HSE06 hybrid DFT run on Ge2SSe, sheet finished: valence band maximum below the vacuum level = 4.54 eV
DFT-LDA run on Bi2InSbTe6, sheet (remark: doubtful) finished: valence band maximum below the vacuum level = 5.49 eV
SCAN run on HfPtSe2Te2, 2D slab (remark: doubtful) finished: valence band maximum below the vacuum level = 4.91 eV
DFT-LDA run on InGaSe2, 2D slab, +1.6% in-plane uniaxial strain perpendicular to the shortest lattice vector, other dimensions fixed (remark: doubtful) finished: valence band maximum below the vacuum level = 6.03 eV
optB88-vdW run on GeBi2Te4, 2D slab, biaxial in-plane strain ε = +0.8% (remark: doubtful) finished: valence band maximum below the vacuum level = 5.50 eV
HSEsol run on AgBiCl4, 2D slab, cell parameters taken from NaBiCl4 finished: valence band maximum below the vacuum level = 7.30 eV
MS2 run on MgI2, 2D slab finished: valence band maximum below the vacuum level = 6.73 eV
r2SCAN meta-GGA run on WMo3O12, 2D slab (remark: doubtful) finished: valence band maximum below the vacuum level = 8.34 eV